{"compound": "α-cristobalite SiO2 (101) with silanol number αOH = 4.9 nm⁻² (single silanols)", "system": "C atom (in a molecule with no bond to the surface; bonded to 3 H and N; one of 8 alike) of intact adsorbed Zr(NMe2)4, coverage 0.61 × 10¹⁴ cm⁻²", "method": "r2SCAN ΔSCF on r2SCAN+rVV10 geometries", "remark": "its lab check passed, but had no case like this; at best metastable, as a reacted form is lower", "C 1s binding energy (referenced to the vacuum level of the adsorbate-free surface, calibrated to one measured line) [eV]": 291.28}